At the HLE17 level, Cu2SnTe3 in Imm2 (+1% biaxial strain in the (010) plane) shows a density of states within about 0.2 eV of the Fermi level of 0.103 states/eV per atom.
At the r2SCAN+SOC level, MnAl in Pm-3m (-1% biaxial strain in the (111) plane) shows a density of states within about 0.2 eV of the Fermi level of 0.529 states/eV per atom, a largest spin moment on one atom of 3.313 μB and a largest orbital moment on one atom, in size of 0.012 μB. As measured, unstrained MnAl (τ, P4/mmm) has an ordered moment of 1.94 μB (for Mn).
According to DFT-PBEsol, WPd3In2 in P4/mmm has a density of states within about 0.2 eV of the Fermi level of 0.542 states/eV per atom, a shear modulus (Hill average) of 53.59 GPa, a Young's modulus (Hill average) of 145.8 GPa, an elastic constant C11 of 242.0 GPa, an elastic constant C12 of 126.0 GPa and an elastic constant C13 of 154.9 GPa.
According to BEEF-vdW, intermetallic V₅Ni in P2/m ((001) in-plane biaxial strain of +1%) has a density of states within about 0.2 eV of the Fermi level of 1.325 states/eV per atom, an energy relative to the unstrained cell of 1.916 meV/atom and a mean in-plane stress, positive in tension of 2.374 GPa.
According to BEEF-vdW, intermetallic Ti₃W₅ in I-4m2 has a density of states within about 0.2 eV of the Fermi level of 1.119 states/eV per atom.
At the DFT-PBEsol level, intermetallic Sc₃Au₂Zn₃ in P-62m shows a density of states within about 0.2 eV of the Fermi level of 0.765 states/eV per atom.
According to OFR2, intermetallic SrRhGa in P4/nmm (+1.5% biaxial (001) strain at constant perpendicular cell length) has a density of states within about 0.2 eV of the Fermi level of 0.266 states/eV per atom, an energy relative to the unstrained cell of 3.180 meV/atom and a mean in-plane stress, positive in tension of 2.150 GPa.
At the DFT-HSE06 level, intermetallic Ru₂NiAl₃ in Cmmm (lattice fixed to that of Ru₂PtAl₃) shows a density of states within about 0.2 eV of the Fermi level of 0.178 states/eV per atom.
At the optB88-vdW level, RuGe2 in C2/m (at 15 GPa) shows a density of states within about 0.2 eV of the Fermi level of 0.194 states/eV per atom.
At the DFT-PBEsol level, intermetallic IrCu₈ in I4/mmm ([110] axis strained by +1.5%, remaining dimensions unchanged) shows a density of states within about 0.2 eV of the Fermi level of 0.480 states/eV per atom, an energy relative to the unstrained cell of 1.880 meV/atom and a uniaxial stress, positive in tension of 3.278 GPa.
According to rev-vdW-DF2, BaCuSn in Imm2 (on the lattice of BaAgSn) has a density of states within about 0.2 eV of the Fermi level of 0.300 states/eV per atom.
At the HSE03 level, Ge3Pb3C2 in R3m shows a density of states within about 0.2 eV of the Fermi level of 0.204 states/eV per atom.